Calculated properties

rev-vdW-DF2 predicts that an ordered monolayer of the thiol C12H10S (R-SH → RS* + ½ H2, R = biphenyl-4-yl) on bare Cu(111) (5.21 molecules per nm², 2 per cell) (remark: not checked against measurements; without the metal adatoms that real thiolates bind) has a SAM formation energy per molecule vs the unfunctionalized surface and gas-phase precursor (negative if exothermic) of -1.26 eV and a SAM formation energy per area vs the unfunctionalized surface and gas-phase precursor (favorable when negative) of -6.6 eV/nm².
r2SCAN gives an oxygen interstitial defect adjacent to a nitrogen interstitial defect in 4H-SiC (4H polytype, charge -1, on the C site with 4 Si at 1.88 to 1.90 Å, atom: O with 1 C at 1.44 Å and 3 Si at 1.84 to 2.00 Å, part of the defect) a ground-state q_Bader(O) of -1.46 e.
transition-state theory on RPBE predicts that an adsorbed Ru monomer on S-modified Co(0001) (¼ ML S) (remark: not checked against measurements; the added element's arrangement is assumed) has a hopping rate per path in the easiest direction at 25 °C of 2.4 s⁻¹, a hopping rate per path in the easiest direction at 100 °C of 720 s⁻¹, a hopping rate per path in the easiest direction at 250 °C of 470000 s⁻¹ and a hopping rate per path in the easiest direction at 400 °C of 1.7e+07 s⁻¹.
PBEsol (partly with r2SCAN force constants) + T-matrix and Boltzmann transport gives hydrogen incorporated on the phosphorus sublattice in c-BP (neutral, H relaxed off-center) (remark: the same calculation in r2SCAN missed its lab check; from a small supercell, whose images affect the defect strongly) a lattice thermal conductivity κ_L (300 K, 1e17 defects/cm³) of 492 W/(m K), a phononic thermal conductivity at 300 K with 1 × 10¹⁸ defects per cubic centimeter of 467 W/(m K), a phonon thermal conductivity at 300 K and a defect density of 1 × 10¹⁹ cm⁻³ of 342 W/(m K), a phononic thermal conductivity at 300 K with 1 × 10²⁰ defects per cubic centimeter of 149 W/(m K) and a κ_L at 300 K with 1 × 10²¹ defects/cm³ of 48.4 W/(m K).
DD-r2SCAN gives Cu on Ti's site in anatase TiO2 [I41/amd] (in its lowest form at each charge) (remark: the supercell may bias an open shell's anisotropy; not checked against measurements) a lowest principal elastic dipole moment at charge -2 and E_F = E_v (positive sign: defect expands the lattice) of 2.0 eV, a second-largest principal value of the elastic dipole tensor P_ij at q = -2 with the Fermi level at the valence band edge (positive sign for expansion) of 5.7 eV and a largest elastic dipole eigenvalue at charge -2, Fermi energy at the valence-band maximum (positive if the lattice expands) of 6.6 eV.
HSE06 on r2SCAN geometries gives an O atom (neighbours Zn at 2.00 Å (which has 4 O), In at 2.12 Å (5 O), In at 2.16 Å (4 O), Zn at 2.49 Å (5 O); 2.7 Å from the defect) at an O vacancy (charge +1; the missing O was bonded to 3 In and 1 Zn; nearest metals Zn at 1.7 Å, In at 2.1 Å, In at 2.4 Å, In at 2.7 Å and In at 3.4 Å) in amorphous In-Ga-Zn oxide (In:Ga:Zn = 3:1:2) (remark: a learned potential made the glass; it may ionize in a larger cell; this form is never the stable one in HSE06) a s-orbital spin population in the atom's PAW sphere of 0.008 electrons and a p-projected spin density integrated over the atomic PAW sphere of 0.087 electrons.
r2SCAN gives Gd:ZrO2 in the antipolar Pbca phase, 6.25 cation% Gd, with compensating V_O on 1.56% of O sites (epitaxial constraint: polar phase (111), biaxial strain +3%, orientation of lowest energy for this phase, 1 SQS, Zr30Gd2O63) (remark: not checked against measurements) a smallest of the three pseudocubic lattice parameters of 5.165 Å, a length of the middle pseudocubic axis of 5.167 Å and a long-axis lattice parameter of the pseudocubic cell of 5.339 Å.
r2SCAN+rVV10 on r2SCAN geometries gives interstitial Mo in amorphous Ta2O5 (charge q = +2, E_F − E_VBM = E_g/2, mean of the per-cell minimum-energy sites) (remark: not checked against measurements; a learned potential made the glass) a solution energy referenced to bulk Mo of -0.17 eV and a dissolution energy with respect to a free Mo atom of -6.15 eV.
rev-vdW-DF2 predicts that a 4-atom Au nanocluster on the CH3-capped Si(111) surface, one CH3 per top Si atom (lowest-energy isomer identified, without surface reaction) (remark: the same calculation in r2SCAN+rVV10 missed its lab check; may include a change of the surface itself) has an energy per atom to break the cluster up completely into isolated adatoms on the surface of 1.37 eV, an adatom detachment energy (one atom, final state an isolated adatom) of 2.12 eV, an E/atom above the bulk metal of 1.57 eV, an energy released per atom on forming the adsorbed cluster from free gas-phase atoms (positive if exothermic) of 1.80 eV and a fragmentation energy into adsorbed clusters of 2 and 2 atoms of 1.17 eV.
rev-vdW-DF2 on r2SCAN+rVV10 geometries gives the reaction C=C + H2O → C(OH)-CH of one molecule with one C=C bond in C96H54 model of a-C:H at 36 at% H (at one 1.35 Å bond picked for a low transition state, with the attacked C bonded to 3 C, and the double bond's other C to 3 C at angles of 109° and 115° to the bond) (remark: not checked against measurements; the glass is a bond-switching model) an energy of the pre-reaction complex relative to the gas-phase molecule and the bare glass of -0.11 eV.
r2SCAN+rVV10 predicts that lanthanum-doped wurtzite AlN (8.33% of cation sites) ((0001)-oriented film at +2% biaxial strain, single Al44La4N48 special quasirandom structure) (remark: this method missed its lab check) has a squared thickness-mode coupling factor k_t² of 10.8 %.
r2SCAN gives a Ga atom (bonded to 4 O; to 5 O without the defect; 3.21 Å from the defect) at interstitial H (charge +1; as a hydroxyl; nearest metals Zn at 2.4 Å, Ga at 2.4 Å, In at 2.4 Å, Ga at 2.8 Å and In at 2.8 Å) in amorphous In-Ga-Zn oxide (In:Ga:Zn = 1:2:1) (remark: such values missed their lab check; a learned potential made the glass) a ⁷¹Ga NMR quadrupolar coupling parameter C_Q of 24.9 MHz and a quadrupolar asymmetry of 0.76.
LC-ωPBE-D3(BJ)/SMD//B3LYP-D4 gives the aqueous-phase reaction between SiF2(SiH3)2 and H2O2 forming SiF2(SiH3)(OSiH3) and H2O (non-ionized species at 1 mol·L⁻¹ in pure water, solvent not modeled explicitly) (remark: checked against only a few measurements) a free-energy change ΔG from reactants to products at 25 °C of -538.9 kJ/mol.
HSE06 predicts that an O vacancy in an W(110)-electrode stack of amorphous SiO2 holding 1.8 more O per nm² (N = 8.8×10¹³ cm⁻², a-SiO2 site coordinated to 2 Si, 7.5 Å from the electrode's outermost plane at interface 1) (remark: one site in one model; includes a wider rearrangement of the stack; not checked against measurements) has a defect formation energy, E_F set by the metal electrode, μ from the total energy of the O2 molecule of 5.56 eV, a reaction energy for O scavenging from this site by the electrode, interstitial incorporation in its interior (negative = exothermic) of 6.42 eV and an O transfer energy from this site to the nearer interface (negative = favourable) of 1.54 eV.
ωB97M-V/SMD//B3LYP-D4 gives TS3 of the aqueous Si(NH2)3-NHSiH3 + H2F3⁻ reaction (Si–N cleavage, cluster model of SiN_x) (3 further explicit waters, etchant at 1 mol/L, associative path; at this point: Si-N breaks) a Si-N Wiberg bond order (bond to the leaving group) of 0.10, an IAO net charge q(Si) of the central atom of 1.86 e and a leaving-nitrogen IAO charge of -1.02 e.
harmonic transition-state theory on r2SCAN+rVV10//rev-vdW-DF2 gives surface decomposition of TiCl4* to TiCl3* + Cl* on the Si termination of TiSi2(111) in the C54 phase (remark: the same calculation in rev-vdW-DF2 missed its lab check on barriers) a log10(k_1/s⁻¹), forward step, T = 200 °C of 10.2, a log10(k_1/s⁻¹), forward step, T = 300 °C of 10.6, a log10(k_1/s⁻¹), forward step, T = 400 °C of 10.9, a log10 of the reverse rate coefficient in s⁻¹ per surface site at 300 °C, for unit coverages of the reacting species of 9.4 and a log10 of the reactive sticking probability at 300 °C of -0.1.
HSE06 predicts that an O vacancy near the interface of amorphous ZrO2 on amorphous Al2O3 (5.6 Å into the amorphous ZrO2 from interface 2, at a site bonded to 3 Zr) (remark: one site in one model; a nearby site is lower; a lower state of another sort isn't counted; this method missed its lab check; includes rebonding) has a vertical transition level relative to the a-ZrO2 valence band maximum, q = +1 → 0 of 4.84 eV, a relaxation energy after the vertical transition from charge +1 to 0 of 1.09 eV, a vertical transition level relative to the a-ZrO2 valence band maximum, q = 0 → +1 of 2.58 eV, a relaxation energy after the vertical transition from charge 0 to +1 of 1.17 eV and a ΔQ (+1/0) of 10.3 amu^½ Å.
scalar-relativistic r2SCAN gives the isolated neutral Li–Ne diatomic system (pair potential normalized to the Coulomb repulsion of the bare nuclei, lowest electronic state obtained) (remark: not checked against measurements) a ratio of the interatomic potential to the unscreened nuclear Coulomb repulsion at 0.05 Å of 0.730, a ratio of the interatomic potential to the unscreened nuclear Coulomb repulsion at 0.07 Å of 0.658, a ratio of the interatomic potential to the unscreened nuclear Coulomb repulsion at 0.1 Å of 0.569, a ratio of the interatomic potential to the unscreened nuclear Coulomb repulsion at 0.125 Å of 0.505, a ratio of the interatomic potential to the unscreened nuclear Coulomb repulsion at 0.15 Å of 0.448 and a ratio of the interatomic potential to the unscreened nuclear Coulomb repulsion at 0.2 Å of 0.352.
HSE06//r2SCAN+rVV10 predicts that the reaction OH(surface) + HF(g) → F(surface) + H2O(g) on α-quartz SiO2(0001) with 9.7 geminal silanols per nm², after replacing 3.5 OH per nm² by F (1.44 nm² cell) (remark: not checked against measurements) has an average reaction energy from zero to this coverage of -0.21 eV and a mean energy of reaction for raising the coverage from 0.7 per nm² to this value of -0.23 eV.
harmonic transition-state theory on RPBE//rev-vdW-DF2 gives the conversion of Ta(CH3)2NCl2* + H* to Ta(CH3)NCl2* + CH4* on the N termination of ε-TaN(10-11) (remark: a lower path, on which other bonds change too, may exist; a much lower path may exist) a log10 k_fwd (s⁻¹ per site, unit coverages) at 200 °C of -5.1, a log10 k_fwd (s⁻¹ per site, unit coverages) at 300 °C of -1.9, a log10 k_fwd (s⁻¹ per site, unit coverages) at 400 °C of 0.4 and a log10 of the reverse rate coefficient in s⁻¹ per surface site at 300 °C, for unit coverages of the reacting species of -6.8.
r2SCAN gives bromine incorporated on the germanium sublattice in tetragonal GeSi3 [P-4m2, no. 115] (alloy with an ordered atomic arrangement) a nearest-neighbour Br–Si distance, charge state 0 of 2.56 Å and a bromine displacement from the lattice site in the 0 charge state of 0.48 Å.
LAK gives tetragonal Hf2Ge [I4/mcm, no. 140] (r2SCAN-relaxed structure) an average Fermi velocity of 5.95 ×10⁵ m/s.
r2SCAN with semicore states gives an O atom (bonded to 2 In and 1 Zn at 2.00 to 2.05 Å) in amorphous InGaZnO4 with a low mass density of 5.24 g cm⁻³ (defect-free quenched configuration #2) (remark: such values missed their lab check; a learned potential made the glass) a NQCC C_Q for ¹⁷O of 4.59 MHz.
r2SCAN+rVV10//rev-vdW-DF2 gives the decomposition of surface-bound C2H6 to surface-bound C2H5 and hydrogen adatom on Ru(0001) (remark: not checked against measurements) an energy change of the surface reaction, each species adsorbed on its own of -0.44 eV.